r2SCAN run on MnFeB8 (P2/m, no. 10) (remark: doubtful) finished: density of states N(E) averaged over approximately EF ± 0.2 eV = 0.158 states/eV per atom, electron spin polarization in an energy window around EF = -26.18 %
optB86b-vdW run on SrSn2Si2 (P-3m1, no. 164) finished: density of states N(E) averaged over approximately EF ± 0.2 eV = 0.259 states/eV per atom
PBE run on RuRh (Cmmm, no. 65), keeping the RuAg lattice finished: density of states N(E) averaged over approximately EF ± 0.2 eV = 1.765 states/eV per atom, average Fermi velocity = 4.010 10⁵ m/s, electron spin polarization in an energy window around EF = -9.25 %, largest local spin magnetic moment μ_spin = 0.598 μB
PBE run on Li3Cr2Zn3 (P4mm, no. 99), (001) plane strained biaxially by +1% finished: density of states N(E) averaged over approximately EF ± 0.2 eV = 0.503 states/eV per atom, electron spin polarization in an energy window around EF = -13.04 %, largest local spin magnetic moment μ_spin = 3.673 μB, energy difference ΔE with respect to the unstrained lattice = 0.318 meV atom⁻¹, mean in-plane stress (negative in compression) = 0.331 GPa
PBE run on PtNi3Si4 (Pm, no. 6), shear strain of +1.12% between the [100] and [010] directions finished: density of states N(E) averaged over approximately EF ± 0.2 eV = 0.302 states/eV per atom, energy difference ΔE with respect to the unstrained lattice = 0.501 meV atom⁻¹, shearing stress (τ) = 1.173 GPa
r²SCAN+rVV10 run on VWN2Se2 (P4/mmm), +1.5% biaxial strain in the (001) plane (remark: doubtful: the average over energy may be far from the value at the Fermi level itself, and can even change the other way) finished: density of states N(E) averaged over approximately EF ± 0.2 eV = 0.396 states/eV per atom, electron spin polarization in an energy window around EF = 6.88 %
LDA run on elemental silicon (Si) (I4/mmm, no. 139), relaxed from I4/mmm finished: density of states N(E) averaged over approximately EF ± 0.2 eV = 0.394 states/eV per atom, average Fermi velocity = 17.74 10⁵ m/s, energy relative to the diamond cubic phase = 388.2 meV atom⁻¹
LAK run on Hf4CN3 (I4/mmm), at 12 GPa finished: density of states N(E) averaged over approximately EF ± 0.2 eV = 0.232 states/eV per atom
r2SCAN run on MoSi2-type Hf2Cu (I4/mmm, no. 139), under uniaxial strain of +2.4% in the [001] direction finished: density of states N(E) averaged over approximately EF ± 0.2 eV = 0.449 states/eV per atom, average Fermi velocity = 4.129 10⁵ m/s, energy difference ΔE with respect to the unstrained lattice = 3.768 meV atom⁻¹, longitudinal stress in uniaxial tension (+) or compression (−) = 2.608 GPa
revTPSS run on HfZr2MoC2N2 (Cm), +2.25% biaxial strain in the (001) plane, other dimensions held finished: density of states N(E) averaged over approximately EF ± 0.2 eV = 0.499 states/eV per atom
r2SCAN run on TiWO5 (Amm2, no. 38) finished: density of states N(E) averaged over approximately EF ± 0.2 eV = 0.053 states/eV per atom
PBE run on VNbCP (P-6m2, no. 187) finished: density of states N(E) averaged over approximately EF ± 0.2 eV = 0.395 states/eV per atom